Simulation summary

bare W(110), reaction [C5H14NSi]* + Mo(MeCp)(CO)2(NO) → MeCp* + [C5H14NSi]Mo(CO)2(NO)* (Mo(MeCp)(CO)2(NO) = dicarbonyl(methylcyclopentadienyl)(nitrosyl)molybdenum) at a full inhibitor layer of (dimethylamino)trimethylsilane (bound by SiMe3(NMe2) → SiC5H14N* + ½ H2; 2.0 per nm²), 1.48 nm² cell, gas at 10 Pa | transition-state theory on r²SCAN+rVV10 (remark: not checked against measurements; from a constrained structure, not a true saddle; the final products' energy is unknown; with estimated vibrations) | log10 of the net turnover frequency in s⁻¹ at 150 °C, neglecting competing reactions: -39.1 | log10 of the net turnover frequency in s⁻¹ at 250 °C, neglecting competing reactions: -32.6 | log10 of the net turnover frequency in s⁻¹ at 350 °C, neglecting competing reactions: -28.2
clean (110) facet of Mo, reaction Mo(NMe2)4 → C8H23MoN4* + H* (by C-H scission; Mo(NMe2)4 = tetrakis(dimethylamido)molybdenum) at a full inhibitor layer of bis(dimethylamino)dimethylsilane (bound by SiMe2(NMe2)2 → SiC6H17N2* + ½ H2; 2.0 per nm²), 1.54 nm² cell, gas at 10 Pa | transition-state theory on r²SCAN+rVV10 (remark: not checked against measurements; a product has no bond to the surface, and might desorb; assumes that the H is carried off; the inhibitors move aside, over an unknown barrier; with estimated vibrations) | log10 of the net turnover frequency in s⁻¹ at 150 °C, neglecting competing reactions: -17.5 | log10 of the net turnover frequency in s⁻¹ at 250 °C, neglecting competing reactions: -15.2 | log10 of the net turnover frequency in s⁻¹ at 350 °C, neglecting competing reactions: -13.6
methylated a-SiO₂ slab modeling SiOCH, bearing 2.8 Si-CH₃ groups and 1.4 OH groups per nm², reaction triazole → C2H2N3* + H* (by N-H scission, opening one of the surface's Si-O bonds; triazole = 1,2,4-triazole), 1.45 nm² cell, gas at 10 Pa | transition-state theory on r²SCAN+rVV10 (remark: this method missed its lab check on sticking probabilities; one patch of a glass that a learned potential made; the product can fall back, so it assumes a further step that takes 1 s; the slab may have a lower form; with estimated vibrations) | log10 of the net turnover frequency in s⁻¹ at 150 °C, neglecting competing reactions: -20.5 | log10 of the net turnover frequency in s⁻¹ at 250 °C, neglecting competing reactions: -19.3 | log10 of the net turnover frequency in s⁻¹ at 350 °C, neglecting competing reactions: -18.4 | log10 of the net turnover frequency in s⁻¹ at 450 °C, neglecting competing reactions: -17.8
OH-terminated amorphous HfO₂ (6.7 OH nm⁻²), reaction [C2H5O]* + HfI4 → I* + [C2H5O]HfI3 at a full inhibitor layer of ethanol (bound by EtOH + OH* → C2H5O* + H2O; 5.9 per nm²), 1.19 nm² cell, gas at 10 Pa | transition-state theory on r²SCAN+rVV10 (remark: not checked against measurements; from a constrained structure, not a true saddle; in the adsorbed product the ligand only bridges to the surface; one patch of a glass that a learned potential made; other bonds change too; the products lie above the transition state; with estimated vibrations) | log10 of the net turnover frequency in s⁻¹ at 150 °C, neglecting competing reactions: 2.0 | log10 of the net turnover frequency in s⁻¹ at 250 °C, neglecting competing reactions: 1.2 | log10 of the net turnover frequency in s⁻¹ at 350 °C, neglecting competing reactions: 0.7
disordered RuO₂ on Ru(0001) with an OH density of 3.8 nm⁻² (ruthenium native-oxide model), reaction OH* + BuSH → SBu* + H2O (BuSH = butanethiol), 1.57 nm² cell, gas at 10 Pa | transition-state theory on r²SCAN+rVV10 (remark: this method missed its lab check on sticking probabilities; one patch of a glass that a learned potential made; other bonds change too) | log10 of the net turnover frequency in s⁻¹ at 150 °C, neglecting competing reactions: 2.3 | log10 of the net turnover frequency in s⁻¹ at 250 °C, neglecting competing reactions: 4.0 | log10 of the net turnover frequency in s⁻¹ at 350 °C, neglecting competing reactions: 4.1 | log10 of the net turnover frequency in s⁻¹ at 450 °C, neglecting competing reactions: 3.6
clean (110) facet of Cu, reaction Hf(NMe2)4 → C8H23HfN4* + H* (by C-H scission; Hf(NMe2)4 = tetrakis(dimethylamido)hafnium) at a full inhibitor layer of butanethiol (bound by BuSH → C4H9S* + ½ H2; 5.6 per nm²), less one molecule per cell,, 1.08 nm² cell, gas at 10 Pa | transition-state theory on rev-vdW-DF2//r²SCAN+rVV10 (remark: not checked against measurements; a product has no bond to the surface, and might desorb; assumes that the H is carried off; the inhibitors move aside, over an unknown barrier; with estimated vibrations) | log10 of the net turnover frequency in s⁻¹ at 150 °C, neglecting competing reactions: -23.9 | log10 of the net turnover frequency in s⁻¹ at 250 °C, neglecting competing reactions: -20.4 | log10 of the net turnover frequency in s⁻¹ at 350 °C, neglecting competing reactions: -18.0
clean (0001) facet of Ru, reaction CoCp(CO)2 → Co(C5H5)(CO)* + CO* (CoCp(CO)2 = dicarbonyl(cyclopentadienyl)cobalt) at a full inhibitor layer of acetylacetone (enol) (bound by Hacac → C5H7O2* + ½ H2; 2.5 per nm²), less one molecule per cell,, 1.57 nm² cell, gas at 10 Pa | transition-state theory on optB88-vdW//r²SCAN+rVV10 (remark: not checked against measurements; from a constrained structure, not a true saddle; its electronic state is in doubt; with estimated vibrations) | log10 of the net turnover frequency in s⁻¹ at 150 °C, neglecting competing reactions: 4.3 | log10 of the net turnover frequency in s⁻¹ at 250 °C, neglecting competing reactions: 4.2 | log10 of the net turnover frequency in s⁻¹ at 350 °C, neglecting competing reactions: 4.1
a-Si₃N₄ surface bearing 4.3 NH₂ groups and 4.3 NH groups per nm², reaction NMe3 → C3H9N* (in which the surface's N-Si bond parts; NMe3 = trimethylamine), 1.16 nm² cell, gas at 10 Pa | transition-state theory on rev-vdW-DF2//r²SCAN+rVV10 (remark: this method missed its lab check on sticking probabilities; its edge-sharing tetrahedra may be unusually reactive; one patch of a glass that a learned potential made; other bonds change too; the product can fall back, so it assumes a further step that takes 1 s; the slab has a lower form) | log10 of the net turnover frequency in s⁻¹ at 150 °C, neglecting competing reactions: -10.7 | log10 of the net turnover frequency in s⁻¹ at 250 °C, neglecting competing reactions: -10.9 | log10 of the net turnover frequency in s⁻¹ at 350 °C, neglecting competing reactions: -11.3 | log10 of the net turnover frequency in s⁻¹ at 450 °C, neglecting competing reactions: -11.6
OH-terminated amorphous Al₂O₃ (7.2 OH nm⁻²), reaction [C5H7O2]* + HfCl4 → Cl* + [C5H7O2]HfCl3* at a full inhibitor layer of acetylacetone (enol) (bound by Hacac + OH* → C5H7O2* + H2O; 3.6 per nm²), 1.11 nm² cell, gas at 10 Pa | transition-state theory on ωB97M-V//r²SCAN+rVV10 (remark: not checked against measurements; a product has no bond to the surface, and might desorb; an unconfirmed saddle; one patch of a glass that a learned potential made; the slab has a lower form; with estimated vibrations) | log10 of the net turnover frequency in s⁻¹ at 150 °C, neglecting competing reactions: -2.6 | log10 of the net turnover frequency in s⁻¹ at 250 °C, neglecting competing reactions: 0.4 | log10 of the net turnover frequency in s⁻¹ at 350 °C, neglecting competing reactions: 1.6
hydroxylated monoclinic ZrO2(-111), with 4.5 bridging OH per nm², reaction O-[C3H9Si]* + Ru(EtCp)2 → O-Ru(EtCp)* + [C3H9Si]EtCp (Ru(EtCp)2 = bis(ethylcyclopentadienyl)ruthenium) at a full inhibitor layer of (dimethylamino)trimethylsilane (bound by SiMe3(NMe2) + H* → SiC3H9* + C2H7N; 3.0 per nm²), less one molecule per cell,, 1.33 nm² cell, gas at 10 Pa | transition-state theory on optB88-vdW//r²SCAN+rVV10 (remark: not checked against measurements; from a constrained structure, not a true saddle; the final products' energy is unknown; with estimated vibrations) | log10 of the net turnover frequency in s⁻¹ at 150 °C, neglecting competing reactions: -47.2 | log10 of the net turnover frequency in s⁻¹ at 250 °C, neglecting competing reactions: -38.5 | log10 of the net turnover frequency in s⁻¹ at 350 °C, neglecting competing reactions: -32.6
a-WO₃ surface (4.1 OH nm⁻²) representing the native oxide of tungsten, reaction O-H* + MoO2Cl2 → O-MoO2Cl* + HCl at a full inhibitor layer of ethanol (bound by EtOH + OH* → C2H5O* + H2O; 3.4 per nm²), 1.46 nm² cell, gas at 10 Pa | transition-state theory on rev-vdW-DF2//r²SCAN+rVV10 (remark: not checked against measurements; one patch of a glass that a learned potential made; with estimated vibrations) | log10 of the net turnover frequency in s⁻¹ at 250 °C, neglecting competing reactions: -4.4 | log10 of the net turnover frequency in s⁻¹ at 400 °C, neglecting competing reactions: -3.4 | log10 of the net turnover frequency in s⁻¹ at 550 °C, neglecting competing reactions: -2.8
clean (0001) facet of Co, reaction Hf(NMe2)4 → C8H23HfN4* + H* (by C-H scission; Hf(NMe2)4 = tetrakis(dimethylamido)hafnium) at a full inhibitor layer of (dimethylamino)trimethylsilane (bound by SiMe3(NMe2) → SiC5H14N* + ½ H2; 2.0 per nm²), 1.47 nm² cell, gas at 10 Pa | transition-state theory on optB88-vdW//r²SCAN+rVV10 (remark: not checked against measurements; an unconfirmed saddle; assumes that the H is carried off; the inhibitors move aside, over an unknown barrier; with estimated vibrations) | log10 of the net turnover frequency in s⁻¹ at 150 °C, neglecting competing reactions: -5.6 | log10 of the net turnover frequency in s⁻¹ at 250 °C, neglecting competing reactions: -5.6 | log10 of the net turnover frequency in s⁻¹ at 350 °C, neglecting competing reactions: -5.5